DFT results

Within r2SCAN+rVV10, ScSCl (Pmmn) is found to have a V/N of 22.9 Å³ per atom.
tetragonal Y2MoO6 (I4_1/acd, no. 142) was studied in a calculation of effective masses (r2SCAN on HSE06's structure, without spin-orbit coupling) (remark: or more), where its maximum directional electron effective mass equals 50 mₑ and its highest hole effective mass in any crystal direction equals 50 mₑ.